Computed values

monoclinic hafnium dioxide, N interstitial defect adjacent to a N interstitial defect, charge -1, spin 1/2, about Ci symmetry, nucleus: Hf with 7 O at 2.04 to 2.28 Å and 1 N at 2.43 Å, 2.43 Å from the atom with the most spin, mean of 2 alike by r2SCAN on HSE06 geometries (remark: hardly checked against measurements for such a metal; the orbital term is left out, and may be large; the isotropic part lacks core polarization) → Hf-177 isotropic HFCC 21.4 MHz, axial hyperfine constant b of hafnium-177 with A∥ = a + 2b 2.62 MHz
HfZrO4 in Pc, vacancy of Hf, polar orthorhombic phase, Hf and Zr in alternate (001) planes, charge -3, spin 1/2, about C1 symmetry, nucleus: Hf with 7 O at 2.04 to 2.26 Å, 3.21 Å from the atom with the most spin by r2SCAN on HSE06 geometries (remark: this charge is never the stable one; the isotropic part lacks core polarization) → Hf-177 isotropic HFCC -3.19 MHz, axial hyperfine constant b of hafnium-177 with A∥ = a + 2b -0.15 MHz